r2SCAN+rVV10 predicts that the band of the Si-O stretch of OH bonded to Hf and Si (mixed with the motion of the slab's own bonds; one mode per cell) at the reacting site after the step O-H* + HfCl4 → O-HfCl3* + HCl on hydroxylated (101) face of α-cristobalite SiO$_{2}$ with 4.9 OH nm⁻² present as single silanols (cell covering 1.6 square nanometres) (remark: the product may have lower forms; less sure, as it couples to atoms that were held) has a weight of the assigned motion in the band of 66 %.